FeF₂ (space group C2/m, #12); r2SCAN+U shifted to the HSE06 gap; n(589 nm) nearly ⊥ ab: 1.53; index of refraction for b-polarized light (589 nm): 1.55; refractive index at 589 nm for light polarized at 6° to a: 1.55 [observed: FeF2 (tetragonal, P42/mnm): refractive index 1.514 (single crystal, at 589 nm, in the basal plane, 298 K)]
C₁₃H₁₇N₇O (space group P1̄, #2); r2SCAN+rVV10 shifted to the HSE06 gap; refractive index at 589 nm for light polarized at 23° to a: 1.52; refractive index at 589 nm for light polarized at 44° to b: 1.91; refractive index at 589 nm at 23° to the c axis: 2.01
GaSe₂ (space group P1̄, #2); r2SCAN+rVV10 shifted to the HSE06 gap; refractive index at 589 nm for light polarized at 32° to a: 2.63; refractive index at 589 nm for light polarized at 47° to b: 2.79; refractive index at 589 nm at 40° to the c axis: 3.03
C₄H₆ClCuN₁₀ (space group P2/c, #13); r2SCAN+rVV10 shifted to the HSE06 gap; refractive index along the c axis at 589 nm: 1.45; index of refraction for b-polarized light (589 nm): 1.31; RI (589 nm, ⊥ bc plane): 2.01
Cu₂MgSi₄O₁₂ (space group P1̄, #2); r2SCAN shifted to the HSE06 gap; refractive index at 589 nm for light polarized at 43° to b: 1.69; refractive index at 589 nm for light polarized at 29° to a: 2.22; refractive index at 589 nm at 29° to the c axis: 2.30
Eu2SeBr2 (space group P-3m1); r2SCAN+rVV10 shifted to the HSE06 gap; ordinary index n_o at 589 nm (E ⊥ c): 3.33; refractive index along the c axis at 589 nm: 2.66
C₂₀H₃₂CdN₄O₆S₂ (space group P1̄, #2); r2SCAN+rVV10 shifted to the HSE06 gap; refractive index at 589 nm for light polarized at 33° to a: 1.60; refractive index at 589 nm for light polarized at 49° to b: 1.77; refractive index at 589 nm at 30° to the c axis: 1.91
K₂CeUN₄ (space group P2/m, #10); r2SCAN shifted to the HSE06 gap; n(589 nm) nearly ⊥ ab: 2.17; index of refraction for b-polarized light (589 nm): 2.69; refractive index at 589 nm for light polarized at 4° to a: 2.80
Ba₂FeNbO₆ (space group P6₃/mmc, #194); r2SCAN+U shifted to the HSE06 gap; ordinary index n_o at 589 nm (E ⊥ c): 2.24; refractive index along the c axis at 589 nm: 2.27
C12H9Br3N2Zn (space group P-1); r2SCAN+rVV10 shifted to the HSE06 gap; refractive index at 589 nm for light polarized at 18° to a: 1.70; refractive index at 589 nm for light polarized at 32° to b: 1.98; refractive index at 589 nm at 41° to the c axis: 2.52
Ca(OH)Cl (space group P3m1, #156); r2SCAN+rVV10 shifted to the HSE06 gap; ordinary index n_o at 589 nm (E ⊥ c): 1.70; refractive index along the c axis at 589 nm: 1.68
TiSnO₃ (space group I4/m, #87); r2SCAN+rVV10 shifted to the HSE06 gap; ordinary index n_o at 589 nm (E ⊥ c): 2.53; refractive index along the c axis at 589 nm: 2.49
C₁₁H₁₁NO₅ (space group P1̄, #2); r2SCAN+rVV10 shifted to the HSE06 gap; refractive index at 589 nm for light polarized at 26° to a: 1.63; refractive index at 589 nm at 53° to the c axis: 1.83; refractive index at 589 nm for light polarized at 34° to b: 2.01
Sr₂FeGe₂O₇ (space group P2₁2₁2, #18); r2SCAN+U shifted to the HSE06 gap; RI at 589 nm (along a): 1.78; index of refraction for b-polarized light (589 nm): 1.78; refractive index along the c axis at 589 nm: 1.81
RhSbAs (space group P21/c); r2SCAN shifted to the HSE06 gap; index of refraction for b-polarized light (589 nm): 4.56; refractive index at 589 nm for light polarized at 32° to a: 5.04; refractive index at 589 nm at 57° to the c axis: 5.46
RbMgCrCl₆ (space group P312, #149); r2SCAN+U+rVV10 shifted to the HSE06 gap; ordinary index n_o at 589 nm (E ⊥ c): 1.74; refractive index along the c axis at 589 nm: 1.72
RbNa₂B₆O₁₀Br (space group Pnma, #62); r2SCAN shifted to the HSE06 gap; RI at 589 nm (along a): 1.58; index of refraction for b-polarized light (589 nm): 1.59; refractive index along the c axis at 589 nm: 1.59
Sb₄O₅F₂ (space group P2₁/c, #14); r2SCAN+rVV10 shifted to the HSE06 gap; refractive index at 589 nm for light polarized at 32° to a: 2.03; index of refraction for b-polarized light (589 nm): 2.03; refractive index at 589 nm at 37° to the c axis: 2.15
TaNb(PO₄)₃ (space group R3c, #161); r2SCAN shifted to the HSE06 gap; ordinary index n_o at 589 nm (E ⊥ c): 1.74; refractive index along the c axis at 589 nm: 2.22
Sr₂SnS₃ (space group C2/c, #15); r2SCAN+rVV10 shifted to the HSE06 gap; refractive index at 589 nm nearly normal to the bc plane: 2.68; refractive index at 589 nm at 6° to the c axis: 2.68; index of refraction for b-polarized light (589 nm): 3.08
C₁₀H₉N₃O₂S (space group P1̄, #2); r2SCAN+rVV10 shifted to the HSE06 gap; refractive index at 589 nm for light polarized at 32° to b: 1.77; refractive index at 589 nm at 29° to the c axis: 1.83; refractive index at 589 nm for light polarized at 9° to a: 1.92
InZrI₆ (space group C2, #5); r2SCAN+rVV10 shifted to the HSE06 gap; refractive index at 589 nm for light polarized at 4° to a: 2.46; index of refraction for b-polarized light (589 nm): 2.53; n(589 nm) nearly ⊥ ab: 2.65
CuCoPtS₄ (space group Imma, #74); r2SCAN shifted to the HSE06 gap; RI at 589 nm (along a): 4.78; index of refraction for b-polarized light (589 nm): 4.84; refractive index along the c axis at 589 nm: 4.97
Na2UHfN4 (space group P2/m); r2SCAN shifted to the HSE06 gap; n(589 nm) nearly ⊥ ab: 2.30; index of refraction for b-polarized light (589 nm): 2.86; refractive index at 589 nm for light polarized at 3° to a: 3.03